DFT results

[r²SCAN+D3(BJ)-ATM] Mg3HgSe4 (Pmn21), Au substituting for Hg, 1 in 4: net spin moment of the cell = 1 μB, largest spin moment on one atom = 0.268 μB
[PBEsol] wurtzite-stannite Cu2HgSiS4, Cr replacing Hg (Cr_Hg), 1 out of 4: net spin moment of the cell = 4 μB, largest spin moment on one atom = 3.318 μB